Calculated properties

Formula  Space group  System  Functional  Remark  Result  measured
AlNbO4  Cmc21  -  r2SCAN  -  ΔEf -2.86 eV per atom  -
PdIr3Si8  Cmmm  -  r2SCAN+rVV10  -  density of states within about 0.4 eV of the Fermi energy 0.253 states/eV per atom  -
TiSi  Cmmm  -  revPBE  -  atomic volume 14.9 Å³/atom  -
Ta2VN3  P-6  -  r2SCAN  -  ΔEf -1.27 eV per atom  -
TiAgAl2  P4/mmm  (110) surface, 6.1 Å film  PBEsol  -  vacuum work function 4.28 eV  -
Ti3VO8  Cmmm  Bi_{Ti} center (site 1 of 2), site fraction 1/6  PBEsol  -  cell spin magnetic moment 0.995 μ_B; highest spin moment of any atom 0.851 μ_B  -
B2NP  R3m  -  PBEsol  doubtful: the gap is so narrow that the bands may be crossed or inverted  calculated smallest direct gap 1.317 eV  -
rutile TiO2(101) surface  -  film 5.0 angstroms in thickness  LDA  -  calculated smallest direct gap 2.425 eV  bulk TiO2 (rutile, P42/mnm): smallest direct gap = 3.2 eV
Ru2CoCuAl8  P4/mmm  -  PET-OMat-S (machine-learned potential)  -  Hill shear modulus 69.28 GPa; Young's modulus (Voigt–Reuss–Hill average) 172.9 GPa; ω_max(Γ) of the simulation cell 444.2 cm⁻¹  -
SrAg2  Imma  -  r2SCAN  -  density of states within about 0.4 eV of the Fermi energy 0.377 states/eV per atom  -
Ge  -  -  GFN1-xTB (tight binding)  -  B0 69 GPa  bulk modulus = 77.8 GPa (diamond, single crystal, from stiffness constants)
Hg2ZnTe3  P1  V_{Zn}^{0} center (site 1 of 2), relative to the pure elements, supercell of 24 atoms  PET-OMAD-S (machine-learned potential)  -  formation enthalpy 1.86 eV  -